HSE06 hybrid DFT predicts that SrPt(BO3)2 (R-3) has a theoretical least direct gap of 4.23 eV, a theoretical band gap with spin-orbit coupling of 4.03 eV and a theoretical least direct gap with spin-orbit coupling of 4.20 eV.

HSE06 hybrid DFT predicts that Li2ScOsO6 (P2_1/c) has a theoretical least direct gap of 0.84 eV.